An O vacancy (charge 0; 3.1 Å into the amorphous SiO2 from the interface; nearest its centre are Si at 1.4 Å, Si at 1.4 Å and O at 2.2 Å) in a stack of amorphous HfO2 film on amorphous SiO2 was studied in PBEsol on HSE06 geometries (remark: atoms' shifts narrowly missed their lab check; one small model of the interface), where its defect-induced O 1s XPS binding energy shift in the initial-state approximation for the one atom of the highest-valued of 3 types located 2.6 Å from the center of the defect equals 0.13 eV, its initial-state O 1s XPS shift produced by the defect at a single atomic site 2.7 Å from its center equals -0.06 eV, its initial-state O 1s XPS shift produced by the defect at a single atomic site 3.0 Å from its center equals 0.07 eV, its initial-state Si 2p XPS shift produced by the defect at a single atomic site 3.2 Å from its center equals 0.09 eV, its initial-state Si 2p XPS shift produced by the defect at a single atomic site 3.3 Å from its center equals 0.00 eV and its defect-induced ΔEB(O 1s) (initial state, one atom 3.3 Å from the defect center, lower of 2 distinct values there) equals 0.09 eV.
Within PBEsol on HSE06 geometries, a Si dangling bond (backed by three O) (charge 0; spin moment 1 μB; 4.6 Å into the amorphous SiO2 from the interface at the Si face (0001) of 4H-SiC; nearest its centre are Si at 0.0 Å, O at 1.6 Å and O at 1.6 Å) in a stack of SiO2 on the polar faces of 4H-SiC (remark: atoms' shifts narrowly missed their lab check; one small model of the interface) is found to have a defect-induced O 1s XPS binding energy shift in the initial-state approximation, averaged over 2 atoms located 3.2 Å from the center of the defect of 0.01 eV, an initial-state O 1s XPS shift produced by the defect at a single atomic site 3.4 Å from its center of 0.01 eV, an initial-state O 1s XPS shift produced by the defect at a single atomic site 3.7 Å from its center of 0.00 eV, a defect-induced O 1s XPS binding energy shift in the initial-state approximation, averaged over 2 atoms located 3.8 Å from the center of the defect of 0.01 eV, an initial-state Si 2p XPS shift produced by the defect at a single atomic site 3.9 Å from its center of 0.00 eV and an initial-state O 1s XPS shift produced by the defect at a single atomic site 3.9 Å from its center of 0.00 eV.